Calculations on the AlF₃/Pt(111) adsorption system with optB88-vdW//rev-vdW-DF2 (remark: the same calculation in rev-vdW-DF2 missed its lab check on binding energies) yield an adsorption free energy in the harmonic approximation at 200 °C and 10 Pa of 0.09 eV, an adsorption free energy in the harmonic approximation at 300 °C and 10 Pa of 0.32 eV and an adsorption free energy in the harmonic approximation at 400 °C and 10 Pa of 0.54 eV.

Calculations on Ni(PF₃)₄/NiAl(110) with mixed Al/Ni termination with rev-vdW-DF2 (remark: this method missed its lab check on binding energies) yield an adsorption free energy in the harmonic approximation at 200 °C and 10 Pa of 0.87 eV, an adsorption free energy in the harmonic approximation at 300 °C and 10 Pa of 1.13 eV and an adsorption free energy in the harmonic approximation at 400 °C and 10 Pa of 1.39 eV.